Calculated properties

We ran scalar-relativistic CCSD(T) on an isolated pair of neutral Cd and Hf atoms (lowest electronic state found, classical scattering by the repulsive part of the potential, by centre-of-mass energy) (remark: not checked against measurements) and found that its diffusion cross-section Q⁽¹⁾ at E = 100 eV is 5.29 Å² and its diffusion cross-section Q⁽¹⁾ at E = 300 eV is 3.39 Å².
When an isolated neutral B–Mg atom pair (lowest state found, classical two-body scattering using the repulsive portion of V(R), COM collision energy) is calculated with scalar-relativistic PBE0 (remark: not checked against measurements), the diffusion cross-section Q⁽¹⁾ at E = 100 eV is 1.59 Å², the diffusion cross-section Q⁽¹⁾ at E = 300 eV is 0.769 Å², the diffusion cross-section Q⁽¹⁾ at E = 1000 eV is 0.297 Å² and the diffusion cross-section Q⁽¹⁾ at E = 3000 eV is 0.0963 Å².
When an isolated neutral Ge–Kr atom pair (lowest state found, classical two-body scattering using the repulsive portion of V(R), COM collision energy) is calculated with scalar-relativistic PBE0 (remark: not checked against measurements), the diffusion cross-section Q⁽¹⁾ at E = 100 eV is 4.32 Å², the diffusion cross-section Q⁽¹⁾ at E = 300 eV is 2.58 Å², the diffusion cross-section Q⁽¹⁾ at E = 1000 eV is 1.41 Å² and the diffusion cross-section Q⁽¹⁾ at E = 3000 eV is 0.736 Å².
We ran scalar-relativistic ωB97M-V on an isolated neutral Ag–Lu atom pair (lowest state found, classical two-body scattering using the repulsive portion of V(R), COM collision energy) (remark: not checked against measurements) and found that its diffusion cross-section Q⁽¹⁾ at E = 100 eV is 5.02 Å², its diffusion cross-section Q⁽¹⁾ at E = 300 eV is 3.28 Å², its diffusion cross-section Q⁽¹⁾ at E = 1000 eV is 1.93 Å² and its diffusion cross-section Q⁽¹⁾ at E = 3000 eV is 1.10 Å².